Computed values

DFT-r2SCAN predicts that CoCu<sub>2</sub>O<sub>2</sub>Se<sub>2</sub>Sr<sub>2</sub>(101) in I4/mmm, no. 139 (Se termination above Cu and, on the other side, CoO termination above Se) has a mean specific surface energy of 0.84 J m⁻², a filled surface-state position with respect to the VB maximum of 0.35 eV and an isotropic part of the mean tensile surface stress of 0.9 N/m.
DFT-r2SCAN predicts that intermetallic Sr<sub>21</sub>In<sub>8</sub>Pb<sub>7</sub>(100) in Fm-3m, no. 225 (4 Sr termination above 4 Sr and 4 In and, on the other side, Sr<sub>5</sub>Pb<sub>5</sub> termination above 4 Sr) has a mean specific surface energy of 0.59 J m⁻² and an isotropic part of the mean tensile surface stress of 0.0 N/m.
DFT-r2SCAN predicts that Ge<sub>3</sub>Mn<sub>3</sub>O<sub>15</sub>Sr<sub>4</sub>(0001) in P6<sub>3</sub>/m, no. 176 (Sr<sub>4</sub>Ge<sub>3</sub>O<sub>9</sub> termination above Mn<sub>3</sub>O<sub>6</sub> and, on the other side, Mn<sub>3</sub>O<sub>6</sub> termination above Sr<sub>4</sub>Ge<sub>3</sub>O<sub>9</sub>) has a mean specific surface energy of 1.15 J m⁻² and an isotropic part of the mean tensile surface stress of 1.4 N/m.
DFT-r2SCAN predicts that the (0001) surface of 9R-BaRuO3 in R-3m (ending in 3 O over Ba and, on the other side, ending in Ru over BaO3) has a mean specific surface energy of 1.13 J m⁻² and an isotropic part of the mean tensile surface stress of -1.6 N/m.
DFT-r2SCAN gives skutterudite Ge<sub>12</sub>LaPt<sub>4</sub>(100) (3 Ge (out of 4 Ge) termination above 4 Pt and, on the other side, Ge (out of 4 Ge) termination above LaGe<sub>4</sub>, 4 Ge and 4 Pt) a mean specific surface energy of 1.09 J m⁻² and an isotropic part of the mean tensile surface stress of -0.1 N/m.
DFT-r2SCAN predicts that the (152) surface of CdZn4Se4S in Imm2 (ending in CdZn4Se4S over CdZn4Se4S) has a mean specific surface energy of 0.43 J m⁻² and an isotropic part of the mean tensile surface stress of 0.3 N/m.
DFT-r2SCAN gives the (10-11) surface of Sc3As2Te in P63/mmc (ending in Te (out of AsTe) over Sc (out of 3 Sc), Sc, As (out of AsTe), Sc, As, AsTe and 3 Sc and, on the other side, ending in Sc over As, Te (out of AsTe), 2 Sc (out of 3 Sc), Sc, As (out of AsTe) and As) a mean specific surface energy of 1.01 J m⁻² and an isotropic part of the mean tensile surface stress of 1.1 N/m.
DFT-r2SCAN gives intermetallic CaCdSn(11-21) in P-62m, no. 189 (half a layer of CdSn termination above 2 Sn and, on the other side, half a layer of CdSn termination above Ca) a mean specific surface energy of 0.81 J m⁻² and an isotropic part of the mean tensile surface stress of 0.8 N/m.
DFT-r2SCAN gives a (01-11)-oriented surface of Mg<sub>2</sub>ZnSb<sub>2</sub> (magnesium zinc antimonide) in P3m1, no. 156 (Sb termination above Zn and, on the other side, Sb termination above Mg) a mean specific surface energy of 0.47 J m⁻² and an isotropic part of the mean tensile surface stress of 0.0 N/m.
DFT-r2SCAN gives the (10-11) surface of ScAuAl4Ge2 in R-3m (ending in Sc over Al and, on the other side, ending in Al over Ge) a mean specific surface energy of 1.13 J m⁻² and an isotropic part of the mean tensile surface stress of 0.9 N/m.
DFT-r2SCAN predicts that the (1 1 0) facet of Al₈Fe₄Ho in I4/mmm, No. 139 (outermost layer 2 Al, subsurface 2 Al and 2 Fe and, on the other side, outermost layer HoFe₂, subsurface 2 Al) has a mean specific surface energy of 2.06 J m⁻² and an isotropic part of the mean tensile surface stress of 0.7 N/m.
DFT-r2SCAN gives intermetallic Ca<sub>4</sub>MgAu(111) in F-43m, no. 216 (3 Ca termination above Mg<sub>3</sub>Au and, on the other side, 3 Ca termination above Ca) a mean specific surface energy of 0.63 J m⁻² and an isotropic part of the mean tensile surface stress of 0.2 N/m.